HN(CH3)2 adsorbed on Al-terminated Al3Ti(110) / RPBE//rev-vdW-DF2 (remark: the same calculation in rev-vdW-DF2 missed its lab check) / binding energy to the surface (negative if bound) -0.51 eV / E$_{form}$ (ref. CH$_4$(g), NH$_3$(g), H$_2$(g)) 1.68 eV
TaCl$_5$ over hydroxylated h-La$_2$O$_3$(0001) (hexagonal, 10.0 OH per nm²), intact molecule, surface coverage 0.83 nm^-2 / rev-vdW-DF2//r²SCAN+rVV10 (remark: not checked against measurements; one of several forms of this termination; the surface is metastable, as it has a lower form; a bond of the surface opens) / ΔE$_{ads}$ (negative means binding) -3.66 eV
H$_2$S on NH-covered TiN(111) (θ = 1 ML NH, next-layer N sites), intact molecule, surface coverage 1.08 nm^-2 / r²SCAN+rVV10 (remark: not checked against measurements; an idealized termination) / ΔE$_{ads}$ (negative means binding) -0.26 eV
F adatom on Ir(111) / r²SCAN+rVV10//rev-vdW-DF2 (remark: the same calculation in rev-vdW-DF2 missed its lab check) / binding energy to the surface (negative if bound) -3.52 eV / ΔE$_{form}$ (ref. HF(g) and H$_2$(g)) 0.16 eV
XeF2 adsorbed on Si(110), with one H on each top Si atom, coverage 0.80 per nm², intact / r²SCAN+rVV10 (remark: not checked against measurements; at best metastable, as a reacted form is lower in r2SCAN+rVV10) / ΔE$_{ads}$ (negative means binding) -0.23 eV
CF$_4$ precursor or reactant on a fluorinated monoclinic ZrO$_2$($\bar{1}$11) surface with 18.0 fluorine atoms per nm², intact molecule, surface coverage 0.75 nm^-2 / RPBE-D3//r²SCAN+rVV10 (remark: not checked against measurements; the surface is metastable, as it has a lower form) / ΔE$_{ads}$ (negative means binding) -0.07 eV
HfCl$_4$ on hydroxylated wz-ZnO(10$\bar{1}$0) (3.0 terminal OH, 3.0 bridging OH, 3.0 H$_2$O per nm²), intact molecule, surface coverage 0.75 nm^-2 / HSE06-D3//r²SCAN+rVV10 (remark: not checked against measurements; a bond of the surface opens) / ΔE$_{ads}$ (negative means binding) -2.34 eV
O$_2$ adsorbed on Si-terminated MnP-type RhSi(011) (axes b < a < c) / rev-vdW-DF2 (remark: this method missed its lab check) / binding energy to the surface (negative if bound) -2.20 eV / ΔE$_{form}$ (ref. H$_2$O(g) and H$_2$(g)) 2.65 eV
HF adsorption on GaN(0001) with F coverage of three quarters relative to the top Ga atoms, intact molecule, surface coverage 0.95 nm^-2 / ωB97M-V//r²SCAN+rVV10 (remark: not checked against measurements; partly dissociated, with a bond stretched by over 18%; the slab has an unscreened polarization field; a bond of the surface opens) / ΔE$_{ads}$ (negative means binding) -1.17 eV
di-sec-butylamine adsorbed on α-cristobalite SiO2(101) with 4.9 single silanols per nm², coverage 0.61 per nm², intact / ωB97M-V//r²SCAN+rVV10 (remark: the same calculation in r2SCAN+rVV10 missed its lab check) / ΔE$_{ads}$ (negative means binding) -1.06 eV
AlMe2Cl adsorbed on bare CoSi2(111), ending in a Si-Co-Si trilayer, coverage 0.91 per nm², intact / rev-vdW-DF2 (remark: not checked against measurements; counts from the monomer, though the vapour can be largely dimers; at best metastable, as a reacted form is lower in r2SCAN+rVV10) / ΔE$_{ads}$ (negative means binding) -1.17 eV
H2 adsorbed on Si-terminated Mo5Si3(110) / rev-vdW-DF2 (remark: this method missed its lab check) / binding energy to the surface (negative if bound) -0.06 eV
SiH2(NEt2)2 adsorbed on bare W(110), intact molecule, surface coverage 0.67 nm^-2 / rev-vdW-DF2 (remark: the same calculation in r2SCAN+rVV10 missed its lab check; at best metastable, as a reacted form is lower in r2SCAN+rVV10) / ΔE$_{ads}$ (negative means binding) -3.54 eV
RuCl3 adsorbed on Ru/Si-terminated CsCl-type RuSi(110) / r²SCAN+rVV10//rev-vdW-DF2 (remark: the same calculation in rev-vdW-DF2 missed its lab check) / binding energy to the surface (negative if bound) -4.23 eV / E$_{form}$ (ref. Ru(s), HCl(g), H$_2$(g)) -1.88 eV
EtCpH(ads) on Ni(111), EtCpH: 1-ethylcyclopentadiene / rev-vdW-DF2 (remark: this method missed its lab check) / binding energy to the surface (negative if bound) -1.79 eV / ΔE$_{form}$ (ref. CH$_4$(g) and H$_2$(g)) 5.32 eV
ZnEt2 adsorbed on bare Ge(100), with buckled dimers (p(2×2)), intact molecule, surface coverage 0.78 nm^-2 / HSE06-D3//r²SCAN+rVV10 (remark: the same calculation in r2SCAN+rVV10 missed its lab check; at best metastable, as a reacted form is lower in r2SCAN+rVV10) / ΔE$_{ads}$ (negative means binding) -1.12 eV